With hybrid DFT (HSE06), we obtain for a neutral vanadium-on-Mo antisite (next to 1 V and 7 W) in VW5Mo6 (Immm, No. 71) (calculated in a cell of 24 atoms) a N(E) within ~0.4 eV of EF of 0.366 states/eV per atom.

Calculations on a substitutional Cd impurity at the Mg site (Cd_Mg) in MgZnAl (P-62m, No. 189) (16.7% Cd-doped) with MS2 yield a N(E) within ~0.4 eV of EF of 0.337 states/eV per atom.

Calculations on a neutral missing La atom (v_La) (next to 10 Pt and 8 Zn) in La2Pt5Zn5 (Pmmm, No. 47) (calculated in a cell of 24 atoms) with r2SCAN+SOC yield a N(E) within ~0.4 eV of EF of 0.415 states/eV per atom.

Calculations on Yb3Ag2HgGe3 (Amm2, No. 38) with WC yield a N(E) within ~0.4 eV of EF of 4.471 states/eV per atom.

Calculations on neutral interstitial He (He_i) in Si5C (P2/m, No. 10) (calculated in a cell of 24 atoms) with DFT (r2SCAN) yield a N(E) within ~0.4 eV of EF of 0.078 states/eV per atom.

Calculations on a neutral missing Zn atom (v_Zn) (site 2 of 2) in MgRh4Zn3 (R-3m, No. 166) (calculated in a cell of 32 atoms) with SOGGA11 yield a N(E) within ~0.4 eV of EF of 0.948 states/eV per atom.

With hybrid DFT (HSE06), we obtain for Mg7Sb (P-6m2, No. 187) (remark: doubtful) a N(E) within ~0.4 eV of EF of 0.329 states/eV per atom.

With HISS, we obtain for V3Cr4 (R-3, No. 148) a N(E) within ~0.4 eV of EF of 0.618 states/eV per atom.

Calculations on a substitutional Hf impurity at the Y site (Hf_Y) in LaYRu2Zn (Cm, No. 8) (1 out of 6) with OFR2 yield a N(E) within ~0.4 eV of EF of 0.773 states/eV per atom.

Calculations on a substitutional O impurity at the C site (O_C) in Ge2Si5C (Amm2, No. 38) (1 out of 4) with hybrid DFT (HSE06) yield a N(E) within ~0.4 eV of EF of 0.121 states/eV per atom.

With MS0, we obtain for a neutral Nb-on-Ti antisite (Nb_Ti) (site 3 of 3) in Zr2Ti3NbN6 (P3m1, No. 156) (calculated in a cell of 48 atoms) (remark: doubtful: the cells may differ in a second way, such as a distortion that only some of them made, so their differences needn't come from the stated change) a N(E) within ~0.4 eV of EF of 0.366 states/eV per atom.

With hybrid DFT (HSE06), we obtain for a substitutional Ta impurity at the Nb site (Ta_Nb) (3-fold site) in Nb2CuCS2 (P3m1, No. 156) (1 out of 8) a N(E) within ~0.4 eV of EF of 0.208 states/eV per atom.

Calculations on TaWMo2S8 (Pm) with r2SCAN+D3(BJ)-ATM yield a N(E) within ~0.4 eV of EF of 0.228 states/eV per atom.

With DFT (r2SCAN), we obtain for a neutral Ta vacancy (site 1 of 2) in TaWC (P-3m1) (48-atom cell) a N(E) within ~0.4 eV of EF of 0.391 states/eV per atom.

Calculations on Sn2S3Te (Pmc21) with DFT (LDA) yield a N(E) within ~0.4 eV of EF of 0.160 states/eV per atom.

Calculations on the (100) surface of CoCrAs2 (Pmn21) (3.5 Å film) with DFT (r2SCAN) yield a N(E) within ~0.4 eV of EF of 0.523 states/eV per atom, an electron spin polarization in an energy window around EF of -18.66 % and a maximum local spin moment of 2.888 μ_B.